{"compound": "gas-phase ligand exchange between TiI₄ and Al(CH₃)₃ to form Ti(CH₃)I₃ and Al(CH₃)₂I", "method": "r2SCAN-D4//ωB97X-D3(BJ)", "remark": "not checked against measurements; one step's saddle wasn't found in DFT", "ΔHTS (298 K, singlet, step 1 of 2, vs. separated reactants) [kJ/mol]": 1.1}
{"compound": "the gas-phase ligand exchange Ir(acac)(cod) + AlH3 → IrH(cod) + AlH2(acac)", "system": "acac: acetylacetonate, cod: 1,5-cyclooctadiene", "method": "r2SCAN-D4//ωB97X-D3(BJ)", "remark": "not checked against measurements", "ΔHTS (298 K, singlet, step 2 of 2, vs. separated reactants) [kJ/mol]": -175.8}
{"compound": "the gas-phase ligand exchange Mo(CH2CHCH2)Cp(CO)2 + BH3 → MoHCp(CO)2 + BH2CH2CHCH2", "method": "ωB97M-V//ωB97X-D3(BJ)", "remark": "not checked against measurements", "ΔHTS (298 K, singlet, step 1 of 2, vs. separated reactants) [kJ/mol]": 40.5}
{"compound": "gas-phase insertion MoH2Cp2 + SiF2 → MoH(SiHF2)Cp2", "method": "PW6B95-D3(BJ)//ωB97X-D3(BJ)", "remark": "the same calculation in ωB97M-V missed its lab check on activation energies; part of the path wasn't followed, so the barrier may be higher", "enthalpy of activation at 298 K measured from the separated reactants along the singlet path [kJ/mol]": 13.0}
{"compound": "gas-phase silylation Ir(acac)(cod) + Si2H6 → Ir(SiH3)(cod) + SiH3OC(CH3)(CHC(CH3)(O))", "system": "acac: acetylacetonate, cod: 1,5-cyclooctadiene", "method": "r2SCAN-D4//ωB97X-D3(BJ)", "remark": "not checked against measurements; a far lower saddle may exist", "ΔHTS (298 K, singlet, step 2 of 2, vs. separated reactants) [kJ/mol]": 35.9}
{"compound": "the gas-phase oxidative addition Rh(EtCp) + SiH2Cl2 → Rh(SiH2Cl)(EtCp)Cl", "method": "ωB97M-V//ωB97X-D3(BJ)", "remark": "this method missed its lab check on activation energies", "ΔHTS (298 K, singlet, step 2 of 2, vs. separated reactants) [kJ/mol]": -121.1}
{"compound": "gas-phase ligand exchange between TaBr₅ and AlH₃ to form TaHBr₄ and AlH₂Br", "method": "PW6B95-D3(BJ)//ωB97X-D3(BJ)", "remark": "not checked against measurements", "ΔHTS (298 K, singlet, step 2 of 2, vs. separated reactants) [kJ/mol]": -108.1}
{"compound": "gas-phase proton-transfer reaction RhCl(CO)₂ + N₂H₄ → Rh(NH₂NH)(CO)₂ + HCl", "method": "PW6B95-D3(BJ)//ωB97X-D3(BJ)", "remark": "the same calculation in ωB97M-V missed its lab check on activation energies", "ΔHTS (298 K, singlet, step 1 of 2, vs. separated reactants) [kJ/mol]": -54.4}
{"compound": "gas-phase oxidative addition Mo(CH2CHCH2)Cp(CO) + Si2H6 → Mo(CH2CHCH2)(SiH3)2Cp(CO)", "method": "PW6B95-D3(BJ)//ωB97X-D3(BJ)", "remark": "the same calculation in ωB97M-V missed its lab check on activation energies; part of the path wasn't followed, so the barrier may be higher", "ΔHTS (298 K, singlet, step 1 of 2, vs. separated reactants) [kJ/mol]": -16.0}
{"compound": "gas-phase ligand exchange between HfCl₄ and SiH₂Cl₂ to form HfHCl₃ and SiHCl₃", "method": "CCSD(T)//ωB97X-D3(BJ)", "remark": "not checked against measurements; a lower saddle may exist; its basis overbinds saddles with such heavy atoms, so the barrier is probably too low", "ΔHTS (298 K, singlet, step 2 of 2, vs. separated reactants) [kJ/mol]": 111.9}
{"compound": "gas-phase reaction HN(CH3)2 + SiCl(OSiH3)3 → HCl + Si(OSiH3)3(N(CH3)2)", "system": "second reactant: a molecular model of a chloride; surface modeled: silica", "method": "r2SCAN-D4//ωB97X-D3(BJ)", "remark": "not checked against measurements", "ΔHTS (298 K, singlet, step 1 of 2, vs. separated reactants) [kJ/mol]": 0.5}
{"compound": "formation of MoOF₃ and SiCl₃F from MoOF₄ and SiCl₃ via gas-phase abstraction", "method": "r2SCAN-D4//ωB97X-D3(BJ)", "remark": "the same calculation in ωB97M-V missed its lab check on activation energies; part of the path wasn't followed, so the barrier may be higher", "transition-state enthalpy at 298 K (relative to the separated reactants, doublet path) [kJ/mol]": -22.7}
{"compound": "gas-phase ligand exchange Rh(cod)Cp + AlH3 → RhH(cod) + AlH2Cp", "system": "cod: 1,5-cyclooctadiene", "method": "r2SCAN-D4//ωB97X-D3(BJ)", "remark": "not checked against measurements; one step's saddle wasn't found in DFT", "ΔHTS (298 K, singlet, step 1 of 2, vs. separated reactants) [kJ/mol]": -3.4}
{"compound": "gas-phase oxidative addition RhCp + SiH2Cl2 → Rh(SiH2Cl)CpCl", "method": "PW6B95-D3(BJ)//ωB97X-D3(BJ)", "remark": "the same calculation in ωB97M-V missed its lab check on activation energies", "ΔHTS (298 K, singlet, step 2 of 2, vs. separated reactants) [kJ/mol]": -125.0}
{"compound": "gas-phase reaction Al(CH3CH(CH3)O)(CH3)2 + Si(NH2)4 → Al(CH3)2(NH2) + Si(NH2)3(OCH(CH3)2)", "system": "second reactant: a molecular model of an amino group; surface modeled: silicon nitride", "method": "PW6B95-D3(BJ)//ωB97X-D3(BJ)", "remark": "not checked against measurements", "ΔHTS (298 K, singlet, step 2 of 2, vs. separated reactants) [kJ/mol]": -78.4}
{"compound": "gas-phase ligand exchange Cu(Me-amd) + SiH3N(CH3)2 → Cu(N(CH3)2) + SiH3N(C(CH3)(NCH3))(CH3)", "system": "Me-amd: N,N'-dimethylacetamidinate", "method": "PBE0-D3(BJ)//ωB97X-D3(BJ)", "remark": "not checked against measurements", "ΔHTS (298 K, singlet, step 1 of 2, vs. separated reactants) [kJ/mol]": -85.3}